Calculated properties

We ran PET-MAD-S 1.6 (machine-learned potential) on WRh3 (P63/mmc) and found that its formation energy is -0.3 eV per atom. When orthorhombic InLaOSe<sub>2</sub> (Aem2) is calculated with MACE-MPA-0 (machine-learned potential), the formation energy is -1.9 eV per atom.